Calculated properties

According to r²SCAN, Ag2MgSnS4 (P-42m) has a r2SCAN band gap without spin-orbit coupling of 0.94 eV.
At the r²SCAN level, tetragonal ScVRh4Ga2 (P4/mmm) shows a color coordinate L* of 74, an a* of 5, a CIELAB b* of 5 and a CIELAB chroma C* of 7.
At the r²SCAN+U+rVV10 level, Cs3Cr2Br9 (P63/mmc) shows a max. atomic-sphere spin moment ms of 2.87 μ_B and an energy of the most stable non-altermagnetic spin configuration with respect to the most stable altermagnetic one of -3.6 meV per magnetic atom.
According to r²SCAN+rVV10, monoclinic Sr11Cd6Sb12 (C2/m) has a shear modulus of elasticity of 26.8 GPa, an elastic modulus (E) of 65.4 GPa, a lateral contraction ratio ν of 0.22, a crystal density of 5.51 g/cm3, a bulk modulus −V(∂P/∂V) of 38.9 GPa and an A^U of 0.10.
At the r²SCAN level, Na3(HSO4)(SO4) (P21/c) shows a shear modulus of elasticity of 19.9 GPa, an elastic modulus (E) of 51.1 GPa, a lateral contraction ratio ν of 0.28, a crystal density of 2.43 g/cm3, a bulk modulus −V(∂P/∂V) of 38.2 GPa and an A^U of 0.27.
According to r²SCAN, hexagonal AuHf4N3 (P6_3/mmc) has a ħω_p (intraband, unscreened) of 4.03 eV, a smallest principal Drude plasma energy ħω_p of 2.63 eV, a lowest plasmon energy of 15.25 eV, a quasi-static Q_LSPR (−ε1/ε2) at 633 nm of 0.64, a fraction of incident sunlight absorbed by an opaque specimen of 33 % and a T_lum (film thickness 10 nm) of 30 %.
According to r²SCAN, monoclinic NaY2OsO6 (P2_1/c) has an electron effective mass along the b axis of 4.0 m0, an effective mass of electrons at an angle of 7° to the crystallographic a axis of 7.1 m0 and an electron effective mass at 7° from the normal to the ab plane of 14 m0.
At the r²SCAN+rVV10 level, HoSCl (Pmmn) shows a Vzz at the S nucleus of 0.87 ×10²¹ V/m², a quadrupole asymmetry parameter for sulfur of 0.99, a magnitude of the S quadrupole coupling constant of 1.46 MHz, a position of the highest-frequency peak in the sulfur NQR spectrum of 0.837 MHz, a Vzz at the Cl nucleus of -3.61 ×10²¹ V/m² and a quadrupole asymmetry parameter for chlorine of 0.63.
At the r²SCAN+rVV10 level, tetragonal Sr2RhN (P4/mmm) shows an E_f of -0.56 eV/atom.
According to r²SCAN, CaLaMg2Au4 (R-3m) has a Vzz at the Ca nucleus of -1.24 ×10²¹ V/m², a quadrupole asymmetry parameter for calcium of 0.00, a magnitude of the Ca quadrupole coupling constant of 1.22 MHz, a position of the highest-frequency peak in the calcium NQR spectrum of 0.262 MHz, a Vzz at the La nucleus of -6.98 ×10²¹ V/m² and a quadrupole asymmetry parameter for lanthanum of 0.00.
At the r²SCAN+rVV10 shifted to the HSE06 gap level, orthorhombic LiBaCeS3 (Cmcm) shows a theoretical absorption edge offset above Eg of 0.60 eV, an optical absorption edge at 10 μm⁻¹ (direct transitions only) of 5.28 eV, an α_dir(589 nm) of 0.00 per μm and an ideal PCE at 0.5 μm absorber thickness (direct transitions only) of 5.0 %.
According to r²SCAN + spin-orbit coupling, orthorhombic KOCN (Ima2) has an energy separation of the spin-split valence bands of 0.00 meV and a SOC-induced conduction-band spin splitting of 0.00 meV.